Calculated properties

compound  symmetry  method  position of the strongest Raman peak [1/cm]  percent area of the most intense Raman band  absolute Raman efficiency of the dominant peak [×10⁻⁹ per cm per sr]  spectrally integrated Raman efficiency (all bands) [×10⁻⁹ per cm per sr]  average high-frequency dielectric constant ε$_{∞}$
monoclinic CaY$_{4}$S$_{7}$  No. 8  r2SCAN  260  16  100  650  6.02
cubic HfNiGe  No. 216  r2SCAN  198  55  2500  4500  17.65
orthorhombic Sr$_{2}$CdAs$_{2}$  No. 36  r2SCAN+rVV10 and r2SCAN  143  24  790  3200  8.82
orthorhombic La$_{2}$Se$_{2}$S  No. 36  r2SCAN+rVV10 and r2SCAN  79  16  290  1900  7.23